We ran CHGNet 0.3.0 (machine-learned potential) on Ba2LaCu3O7 [Pmmm] (+1.6% biaxial strain in the (001) plane, other dimensions held) and found that its strain energy is 5.626 meV atom⁻¹ and its mean in-plane stress σ∥ (positive = tensile) is 3.854 GPa.
We ran SevenNet-0 (machine-learned potential) on Ta5TiC6 [C2/m] (+1.2% equibiaxial strain in (001)) and found that its strain energy is 4.309 meV atom⁻¹ and its mean in-plane stress σ∥ (positive = tensile) is 5.171 GPa.
When CoPt2Ni [Pmmm] (-4.5% equibiaxial strain in (001)) is calculated with SevenNet-l3i5 (machine-learned potential), the strain energy is 68.91 meV atom⁻¹ and the mean in-plane stress σ∥ (positive = tensile) is -17.83 GPa.
When In2PAs [R3m] (+3% axial strain in the [11-20] direction) is calculated with GFN1-xTB (tight binding), the strain energy is 4.051 meV atom⁻¹ and the uniaxial stress σ (positive in tension) is 1.600 GPa.
When HfWTi2O8 [Pm] (+0.5% equibiaxial strain in (001)) is calculated with GGA-PBEsol, the strain energy is 0.405 meV atom⁻¹ and the mean in-plane stress σ∥ (positive = tensile) is 1.388 GPa.
When a sheet of GeC (+1.6% uniaxial strain along a shortest lattice vector, other dimensions held) is calculated with PET-MAD-S 1.6 (machine-learned potential), the strain energy is 5.889 meV atom⁻¹ and the σ2D (uniaxial, tensile positive) is 2.551 N/m.
When GeSi3 [Fmm2] (+2% (100) biaxial strain, out-of-plane dimension fixed) is calculated with PET-MAD-S 1.6 (machine-learned potential), the strain energy is 9.521 meV atom⁻¹ and the mean in-plane stress σ∥ (positive = tensile) is 3.344 GPa.
We ran Stillinger-Weber (force field) on HgZn4S3Se2 [Cm] (+2% biaxial strain in the (0001) plane) and found that its strain energy is 6.300 meV atom⁻¹ and its mean in-plane stress σ∥ (positive = tensile) is 2.340 GPa.
When RbLaMn4As4 [C2/m] (+4.5% shear strain between [010] and [001]) is calculated with MACE-MPA-0 (machine-learned potential), the strain energy is 5.158 meV atom⁻¹ and the shear stress is 1.867 GPa.
When Mo4S4SeTe3 [P3m1] (+1% biaxial strain in the (0001) plane) is calculated with rev-vdW-DF2, the strain energy is 2.592 meV atom⁻¹ and the mean in-plane stress σ∥ (positive = tensile) is 2.077 GPa.
When γ-molybdenum monocarbide [P-6m2] (+1% axial strain in the [0001] direction) is calculated with MACE-MPA-0 (machine-learned potential), the strain energy is 1.868 meV atom⁻¹ and the uniaxial stress σ (positive in tension) is 5.857 GPa.
We ran DFT-LDA on Ga7AlSb8 [Pmm2] (-2.4% biaxial strain in the (001) plane, other dimensions held) and found that its strain energy is 13.73 meV atom⁻¹ and its mean in-plane stress σ∥ (positive = tensile) is -3.482 GPa.